LaY4As5 (C2/m) by r²SCAN+rVV10 => formation energy -1.82 eV per atom
CaRb2I2Br2 (I4/mmm) by r²SCAN+rVV10 => formation energy -1.98 eV per atom
CeLiFr2Br6 (Fm-3m) by r²SCAN+U => formation energy -2.09 eV per atom
Sn2OClF (Cmme) by r2SCAN meta-GGA => formation energy -1.60 eV per atom
Pd5BiTe (P4/mmm) by r2SCAN meta-GGA => formation energy -0.24 eV per atom
Au8Zn3 (C2/m) by r2SCAN meta-GGA => formation energy -0.14 eV per atom
Sn4Ag3MgSr2 (P-4m2) by r2SCAN meta-GGA => formation energy -0.41 eV per atom
RhY2La (Pnma) by r2SCAN meta-GGA => formation energy -0.51 eV per atom